lanthanum lutetium titanium oxide LaLuTi₂O₆ in P4/mmm; RPBE; density of states within about 0.2 eV of the Fermi energy: 0.433 states/eV per atom
rock-salt HfN, 1.5 GPa; DFT-PBEsol (remark: without LO-TO splitting); highest optical phonon frequency at Γ: 509 cm-1
Pt-Tl compound PtTl₄ in Im-3m, 3 GPa; LAK; V/N: 31.5 Å³ per atom
titanium molybdenum aluminum carbide Ti₂MoAlC₂ in P6₃mc, 5 GPa; RPBE; theoretical Eg: 0.00 eV